When YNi5Si3 in Pnma is calculated with r2SCAN, the average Bader charge of Y is 1.72 e, the average Bader charge of Ni is -0.42 e and the average Bader charge of Si is 0.13 e.
We ran r2SCAN on YSc12Zr5 in C2/m and found that its average Bader charge of Y is 0.79 e, its average Bader charge of Sc is 0.53 e and its average Bader charge of Zr is -1.40 e.
When BaNdMn2O6 in P4/mmm is calculated with r²SCAN+U, the average Bader charge of Ba is 1.57 e, the average Bader charge of Nd is 2.25 e, the average Bader charge of Mn is 1.90 e and the average Bader charge of O is -1.27 e.
We ran r2SCAN on HfZrBiAs in P-6m2 and found that its average Bader charge of Hf is 1.57 e, its average Bader charge of Zr is 1.50 e, its average Bader charge of Bi is -1.23 e and its average Bader charge of As is -1.85 e.
When Ac2BiScS6 in P2_1/c is calculated with r²SCAN+rVV10, the average Bader charge of Bi is 1.40 e, the average Bader charge of Sc is 1.87 e, the average Bader charge of Ac is 2.12 e and the average Bader charge of S is -1.25 e.
We ran r2SCAN on Sc2RhGa5 in I4/mmm and found that its average Bader charge of Sc is 1.46 e, its average Bader charge of Rh is -1.04 e and its average Bader charge of Ga is -0.38 e.
We ran r2SCAN on Y5RuPt2 in Pbam and found that its average Bader charge of Y is 1.51 e, its average Bader charge of Ru is -2.72 e and its average Bader charge of Pt is -2.42 e.
We ran r²SCAN+rVV10 on SrCdSn2Cl8 in P-1 and found that its average Bader charge of Sr is 1.65 e, its average Bader charge of Cd is 1.25 e, its average Bader charge of Sn is 1.36 e and its average Bader charge of Cl is -0.70 e.
We ran r2SCAN on FrLiF2 in C2/c and found that its average Bader charge of Fr is 0.91 e, its average Bader charge of Li is 0.90 e and its average Bader charge of F is -0.91 e.
When MgZr2Cu6 in P6/mmm is calculated with r2SCAN, the average Bader charge of Mg is 1.57 e, the average Bader charge of Zr is 1.30 e and the average Bader charge of Cu is -0.70 e.
We ran r2SCAN on NiSc7Cl12 in R-3 and found that its average Bader charge of Ni is -2.57 e, its average Bader charge of Sc is 1.69 e and its average Bader charge of Cl is -0.77 e.
When La2Pd9Al in Cmmm is calculated with r2SCAN, the average Bader charge of La is 1.68 e, the average Bader charge of Pd is -0.56 e and the average Bader charge of Al is 1.69 e.
When TlGaUBr6 in P-31c is calculated with r²SCAN+U, the average Bader charge of Tl is 0.75 e, the average Bader charge of Ga is 0.70 e, the average Bader charge of U is 2.25 e and the average Bader charge of Br is -0.62 e.
We ran r2SCAN on Mg2TiRh3 in Cmmm and found that its average Bader charge of Mg is 1.58 e, its average Bader charge of Ti is 1.52 e and its average Bader charge of Rh is -1.56 e.
We ran r2SCAN on Ag14ZnGe in Amm2 and found that its average Bader charge of Ag is -0.02 e, its average Bader charge of Zn is 0.32 e and its average Bader charge of Ge is -0.05 e.
When VCoRhZn in P4mm is calculated with r2SCAN, the average Bader charge of V is 1.12 e, the average Bader charge of Co is -0.46 e, the average Bader charge of Rh is -0.86 e and the average Bader charge of Zn is 0.20 e.
We ran r²SCAN+rVV10 on Cs2PbI4 in C2/m and found that its average Bader charge of Cs is 0.82 e, its average Bader charge of Pb is 1.02 e and its average Bader charge of I is -0.66 e.
We ran r2SCAN on Y2Al in Pnma and found that its average Bader charge of Y is 1.18 e and its average Bader charge of Al is -2.37 e.
We ran r2SCAN on CsMgAlH6 in Imma and found that its average Bader charge of Cs is 0.83 e, its average Bader charge of Mg is 1.67 e, its average Bader charge of Al is 2.36 e and its average Bader charge of H is -0.81 e.
When Sr2Zn3In5 in P-4m2 is calculated with r2SCAN, the average Bader charge of Sr is 1.38 e, the average Bader charge of Zn is -0.37 e and the average Bader charge of In is -0.33 e.
We ran r2SCAN on CsSnF3 in Pnma and found that its average Bader charge of Cs is 0.92 e, its average Bader charge of Sn is 1.54 e and its average Bader charge of F is -0.82 e.
When K3CrH7 in Fmm2 is calculated with r2SCAN, the average Bader charge of K is 0.81 e, the average Bader charge of Cr is 1.26 e and the average Bader charge of H is -0.53 e.
When Ir2NbSi in Cmcm is calculated with r2SCAN, the average Bader charge of Ir is -1.30 e, the average Bader charge of Nb is 1.53 e and the average Bader charge of Si is 1.08 e.
We ran r2SCAN on La3Bi5O12 in I-43m and found that its average Bader charge of La is 2.20 e, its average Bader charge of Bi is 1.78 e and its average Bader charge of O is -1.29 e.
When HfS2Br2 in P-1 is calculated with r²SCAN+rVV10, the average Bader charge of Hf is 2.19 e, the average Bader charge of S is -0.49 e and the average Bader charge of Br is -0.60 e.
When MnNbVO6 in Cm is calculated with r²SCAN+U, the average Bader charge of Mn is 1.65 e, the average Bader charge of Nb is 2.81 e, the average Bader charge of V is 2.34 e and the average Bader charge of O is -1.13 e.
We ran r2SCAN on Hf6RuSb2 in P-62m and found that its average Bader charge of Hf is 1.03 e, its average Bader charge of Ru is -2.54 e and its average Bader charge of Sb is -1.83 e.
We ran r2SCAN on VNi6 in R-3m and found that its average Bader charge of V is 1.16 e and its average Bader charge of Ni is -0.19 e.
When SnSb4Te7 in P-3m1 is calculated with r²SCAN+rVV10, the average Bader charge of Sn is 0.68 e, the average Bader charge of Sb is 0.60 e and the average Bader charge of Te is -0.44 e.
We ran r2SCAN on MnFePtAl in F-43m and found that its average Bader charge of Mn is 0.73 e, its average Bader charge of Fe is -0.21 e, its average Bader charge of Pt is -2.40 e and its average Bader charge of Al is 1.87 e.
When Na3Ag5F8 in R-3m is calculated with r2SCAN, the average Bader charge of Na is 0.90 e, the average Bader charge of Ag is 0.73 e and the average Bader charge of F is -0.79 e.
We ran r²SCAN+rVV10 on Na2CaCeSe4 in P2/m and found that its average Bader charge of Na is 0.86 e, its average Bader charge of Ca is 1.49 e, its average Bader charge of Ce is 1.86 e and its average Bader charge of Se is -1.27 e.